Calculated properties

the gas-phase reaction AuMe3(C2H4) → AuMe3 + C2H4 was studied in a collision-limit estimate on ωB97M(2)//PBE0-D3(BJ) (remark: not checked against measurements), where its log10 of an upper bound on the high-pressure rate constant in s⁻¹ (200 °C) equals 9.8, its log10 of an upper bound on the high-pressure rate constant in s⁻¹ (300 °C) equals 11.3 and its log10 of an upper bound on the high-pressure rate constant in s⁻¹ (400 °C) equals 12.4.

Within r2SCAN meta-GGA, the (30-32) twin boundary of MoP with the WC structure (remark: not checked against measurements) is found to have a grain boundary energy of 1.66 J/m² and an excess volume per area of 0.49 Å.

Within r²SCAN+rVV10 with HSE06 band edges, Si_Sb in indium(III) antimonide-I (Δμ_i = 0 for all elements, relative to the elemental phases) (remark: an unsure finite-size correction; not checked against measurements) is found to have a formation energy with Fermi level in mid gap of 1.19 eV and a most stable charge with Fermi level in mid gap of -1 e.

Within ωB97M-V//ωB97X-D3(BJ), gaseous PCl2(NEt2) (name: dichloro(diethylamino)phosphine) is found to have a N 2p share of the orbital emptied by vertical ionization of 62 %, a Cl 3p share of the orbital emptied by vertical ionization of 13 %, a C 2p share of the orbital emptied by vertical ionization of 12 %, a H 1s share of the orbital emptied by vertical ionization of 7 % and a root-mean-square radius of the orbital emptied by vertical ionization of 1.8 Å.

Within r2SCAN meta-GGA, the Mo-O pair (Mo on Al's site and interstitial O) in aluminum (Al) (#225) (108-site supercell, pair separation 3.44 Å, 2 common host neighbors, O coordinated by 4 Al) is found to have a shortest O-Al distance of 1.84 Å.

An ordered monolayer of the aminosilane C8H21NSi (O-H* + R-SiMe2(NMe2) → O-SiMe2R* + HNMe2, R = butyl) on hydroxylated α-Al2O3(0001) slab with 15.3 bridging OH per nm² of surface (3.41 × 10¹⁴ molecules/cm², 2 per cell) was studied in BEEF-vdW on rev-vdW-DF2 geometries (remark: this kind of calculation missed its lab check; such changes were mostly too negative), where its change in work function on coating (the step in the vacuum level, with no band bending) equals 0.45 eV.

Within HSE06 hybrid DFT, Al on Hf's site next to a vacancy of O in HfO2 (Pca21) (in its lowest form at each charge) (remark: not checked against measurements) is found to have a change in formation energy at a hydrostatic volume change of -1.5% (charge -1, Fermi level at the valence band top) of -136 meV, a change in formation energy at a hydrostatic volume change of +1.5% (charge -1, Fermi level at the valence band top) of 114 meV, a change in formation energy at -2% biaxial strain in the (001) plane (charge -1, Fermi level at the valence band top) of -285 meV, a change in formation energy at +2% biaxial strain in the (001) plane (charge -1, Fermi level at the valence band top) of 54 meV, a change in formation energy at -1% strain under uniaxial stress along [100] (charge -1, Fermi level at the valence band top) of -31 meV and a change in formation energy at +1% strain under uniaxial stress along [100] (charge -1, Fermi level at the valence band top) of 10 meV.

Within LAK on r²SCAN geometries, an O atom (bonded to 2 In and 2 Zn; 2.37 Å from the defect) at an O vacancy holding one H (charge -1; as H on metal; the missing O was bonded to 1 In and 3 Zn; nearest metals Zn at 1.7 Å, In at 2.0 Å, Zn at 2.3 Å, Zn at 3.1 Å and Zn at 3.2 Å) in a-InGaZnO4 (low density, 4.75 g/cc) (remark: such values missed their lab check; a learned potential made the glass; it may ionize in a larger cell; metals trap two of the electrons, and in HSE06 such forms are almost never as stable as charge +1) is found to have a quadrupole coupling C_Q of ¹⁷O of -2.05 MHz.

Within HSE06 on r²SCAN geometries, an O atom (bonded to 4 Zn; 3.46 Å from the defect) at an O vacancy holding two H (charge +2; as one H on metal and a hydroxyl; the missing O was bonded to 4 Zn; nearest metals Zn at 2.1 Å, Zn at 2.2 Å, Zn at 2.3 Å, Zn at 2.8 Å and Zn at 3.7 Å) in amorphous gallium zinc oxide with an atomic Ga:Zn ratio of 1:5 (remark: such values missed their lab check; a learned potential made the glass) is found to have a quadrupole coupling C_Q of ¹⁷O of 1.87 MHz.

Within r²SCAN ΔSCF, the (N_O + V_O) complex in tetragonal germania (charge +1, atom: O with 3 Ge at 1.76 to 1.87 Å, 3.9 Å from the defect) (remark: such values missed their lab check) is found to have a core-level O 1s binding-energy shift (relative to the perfect crystal) of 0.99 eV, an initial-state part of the O 1s shift (relative to the perfect crystal) of 0.80 eV and a final-state (screening) part of the O 1s shift (relative to the perfect crystal) of 0.19 eV.

V/N co-substituted polar orthorhombic Hf0.5Zr0.5O2, V at 6.25% of the cation sublattice and N at 3.12% of the anion sublattice (0 GPa, one Hf15Zr15V2O62N2 quasirandom supercell, spatially uniform +P to −P switching, tetragonal pathway) was studied in r²SCAN+rVV10, where its volume per cation site (at the transition state) equals 33.64 Å³ and its calculated band gap (at the transition state) equals 2.39 eV.

The etch step (*Si)(*SiH)SiF2 + H2O(g) → (*Si)SiF2(OH) + *SiH2 (H2O breaking the Si-Si chain bond; once the site has reacted with 1 HF) on mono-H-terminated Si(110), one H per top-layer Si (1.25 nm² slab cell) was studied in r²SCAN+rVV10, where its zero-point correction to the activation barrier (from the adsorbed state) equals -0.11 eV, its zero-point correction to the transition-state energy (relative to the separated reactants) equals -0.05 eV, its zero-point correction to the adsorption energy before reaction equals 0.06 eV and its zero-point correction to the reaction energy (from the separated reactants to the product) equals 0.03 eV.

the gas-phase reaction HfI2 → HfI + I was studied in r²SCAN-D4//PBE0-D3(BJ) (remark: not checked against measurements; spin-orbit coupling is treated only roughly; the program warned about an electronic state), where its bond dissociation enthalpy at 298 K equals 383.2 kJ/mol.

Within scalar-relativistic MP2, the Li–Na pair (neutral atoms, isolated) (lowest potential curve found, separated-atom asymptote set to zero) (remark: not checked against measurements) is found to have an interaction energy (0.05 Å apart) of 6910.2 eV, an interaction energy (0.07 Å apart) of 4445.6 eV, an interaction energy (0.1 Å apart) of 2685.2 eV, an interaction energy (0.125 Å apart) of 1902.6 eV, an interaction energy (0.15 Å apart) of 1403.9 eV and an interaction energy (0.2 Å apart) of 830.0 eV.

Cu_Mo point defect in suspended monolayer 2H-MoS2 was studied in dielectric-dependent range-separated hybrid r²SCAN, where its most stable charge with Fermi level in mid gap equals 0.00 e, its highest stable charge equals 1 e and its lowest stable charge equals -1 e.

gaseous LaF was studied in ωB97M-V//PBE0-D3(BJ) (remark: spin-contaminated), where its energy of the triplet relative to the singlet equals 20.4 kJ/mol.

interstitial O at the asymmetric 61.9° grain boundary (1 -5 5)/(-7 -1 1) (Σ17) in fluorite CoSi2 (site ranked 70 of 77 from the most stable by a learned potential, 0.99 solute atoms per nm²) was studied in r²SCAN + Landauer transport (remark: this method missed its lab check on pure metals' clean boundaries; may depend on the cell's size; may not be converged), where its specific resistance added to the clean boundary's equals 0.15 fΩ m², its specific resistance equals 3.11 fΩ m², its mean electron reflection probability (incident from the (1 -5 5) grain) equals 71.4 %, its mean electron reflection probability (incident from the (-7 -1 1) grain) equals 71.1 % and its Landauer conductance per area equals 0.2288 ×10¹⁵ S/m².

Within r2SCAN meta-GGA, a Zn atom (bonded to 4 O; 3.90 Å from the defect) at an O vacancy holding one H (charge -1; as H on metal; the missing O was bonded to 2 In, 1 Ga and 1 Zn; nearest metals In at 2.1 Å, Zn at 2.1 Å, Ga at 2.1 Å, In at 2.2 Å and Zn at 3.3 Å) in non-crystalline In–Ga–Zn oxide with [In]:[Ga]:[Zn] = 2:1:3 (remark: such values missed their lab check; a learned potential made the glass; metals trap two of the electrons, and in HSE06 such forms are almost never as stable as charge +1; includes a lasting rearrangement of the glass) is found to have a quadrupole coupling C_Q of ⁶⁷Zn of 27.3 MHz and a field-gradient asymmetry η of 0.50.

Within r2SCAN meta-GGA, the jump of one solute Re atom into a neighboring Au vacancy in gold (Au) (#225) (migration path of 2.92 Å, initial-to-final site vector (0, 0.5, 0.5) in crystal coordinates) (remark: not checked against measurements; sensitive to the k-points; not relaxed in its magnetic state; may depend on the cell's size) is found to have an energy barrier of 1.03 eV.

An O atom (bonded to 2 In, 1 Ga and 1 Zn; 3.52 Å from the defect) at interstitial H (charge -1; as a hydroxyl; nearest metals In at 2.6 Å, In at 2.6 Å, In at 2.7 Å, Ga at 2.8 Å and In at 2.8 Å) in non-crystalline In–Ga–Zn oxide with [In]:[Ga]:[Zn] = 2:2:1 was studied in LAK on r²SCAN geometries (remark: such values missed their lab check; a learned potential made the glass; it may ionize in a larger cell; metals trap two of the electrons, and in HSE06 such forms are almost never as stable as charge +1), where its quadrupole coupling C_Q of ¹⁷O equals 3.40 MHz.

Within r²SCAN+rVV10, the etch reaction AlF3(s) + 3 Hhfac(g) → Al(hfac)3(g) + 3 HF(g) of bulk AlF3 (R-3c) is found to have an overall reaction energy per atom removed of 1.88 eV.

Within PBE0-D3(BJ), the gas-phase reaction CrI2 → CrI + I is found to have a Cr-I distance to the leaving ligand in the reactant of 2.521 Å, a total Wiberg-Mayer bond order to the leaving ligand of 0.82, a relaxed force constant of the bond that breaks of 154 N/m, a Bader charge on the leaving ligand in the reactant of -0.54 e and an electronic dissociation energy to unrelaxed fragments of 259 kJ/mol.

Within transition-state theory on HSE06-D3(BJ)//r²SCAN+rVV10, the reaction N-H* + RuO4 → N-RuO3(OH)* on AlN(0001) slab in which three of every four top aluminum atoms carry NH2 and the fourth carries NH3 (10 Pa gas pressure, 1.00 nm² cell) (remark: r2SCAN+rVV10 missed its lab check on sticking probabilities; its electronic state is in doubt; the polar slab has an unscreened field) is found to have a log10 of the reverse rate constant in s⁻¹ (250 °C) of 6.9.

Within RPBE//rev-vdW-DF2, the CH2C(O)CHCHC(CC)CC adsorbate on Ru(10-11) (remark: the same calculation in rev-vdW-DF2 missed its lab check) is found to have a formation energy (against CH4(g), H2O(g) and H2(g)) of 12.68 eV.

Within rev-vdW-DF2, solid Zn(hmds)2 (P21/c phase, molecular solid, 4 formula units in each primitive cell) (remark: this method missed its lab check on differences between like compounds) is found to have a change in zero-point energy on sublimation of -3.6 kJ/mol.

A Zn atom (bonded to 4 O; 3.82 Å from the defect) at interstitial H (charge -1; as H on metal; nearest metals In at 1.8 Å, In at 2.3 Å, In at 2.4 Å, Zn at 2.7 Å and In at 3.4 Å) in non-crystalline In–Ga–Zn oxide with [In]:[Ga]:[Zn] = 5:1:3 was studied in r2SCAN meta-GGA (remark: such values missed their lab check; a learned potential made the glass; usually not the lowest form at this charge; includes a lasting rearrangement of the glass), where its quadrupole coupling C_Q of ⁶⁷Zn equals 18.0 MHz and its field-gradient asymmetry η equals 0.88.

The etch step (*N)SiF3 + HCOOH(g) → *NH + SiF3(OCHO)(g) (HCOOH breaking the last Si-N back bond; once the site has reacted with 2 HF) on β-Si3N4(0001) with 6.0 NH2 and 6.0 NH per nm² (1.50 nm² cell) was studied in r²SCAN+rVV10 (remark: this method missed its lab check on barriers), where its activation barrier (from the adsorbed state) equals 0.84 eV, its transition-state energy (relative to the separated reactants) equals 0.08 eV, its reverse barrier (from an intermediate) equals 1.15 eV and its overall barrier (largest rise from any state to a later one, desorption included) equals 1.01 eV.

Within DFT-LDA, magnesium-doped wurtzite ZnO (50% of cation sites) (single-domain (0001) epitaxial film, -1% biaxial strain, alloy modeled by one Zn24Mg24O48 SQS) (remark: not checked against measurements) is found to have a piezoelectric constant e33 of 1.38 C/m², a piezoelectric constant e31 of -0.71 C/m², a piezoelectric constant e15 of -0.53 C/m² and a piezoelectric constant e31,f of a clamped film of -1.44 C/m².

the gas-phase dissociation ZnMe(O2CH)⁺ → ZnMe + O2CH⁺ (rearranged) was studied in ωB97M-V//ωB97X-D3(BJ) (remark: not checked against measurements), where its dissociation energy at 0 K equals 2.28 eV.

An O atom (of a hydroxyl; neighbours Zn at 1.99 Å (which has 4 O), Zn at 2.13 Å (4 O), In at 2.29 Å (6 O); H at 0.989 Å; 0.99 Å from the defect) at interstitial H (charge +1; as a hydroxyl; nearest metals Zn at 2.5 Å, Zn at 2.5 Å, In at 2.7 Å, In at 2.9 Å and Zn at 3.1 Å) in amorphous indium zinc oxide with an atomic In:Zn ratio of 1:2 was studied in LAK on r²SCAN geometries (remark: such values missed their lab check; a learned potential made the glass; includes a lasting rearrangement of the glass; the sign means little, as η is near 1), where its quadrupole coupling C_Q of ¹⁷O equals -4.94 MHz and its field-gradient asymmetry η equals 0.80.

The reaction Ru(chd)(CO)3 → Ru(CO)3* + chd* (with further changes of bonds; Ru(chd)(CO)3 = tricarbonyl(1,3-cyclohexadiene)ruthenium) on bare C54-TiSi2(001) (1.57 nm² cell) was studied in r²SCAN+rVV10 (remark: not checked against measurements; other bonds change too; the slab has a lower form), where its reaction energy (from the separated reactants to the adsorbed products) equals -2.71 eV.

Within CCSD(T)//ωB97X-D3(BJ), the gas-phase reaction Si(CH3)3(OCH3) + Si(OH)(OSiH3)3 → Si(OH)(CH3)3 + Si(OCH3)(OSiH3)3 (second reactant: a molecular model of a lone silanol; surface modeled: silica) (remark: not checked against measurements) is found to have a reaction enthalpy at 298 K of -0.8 kJ/mol.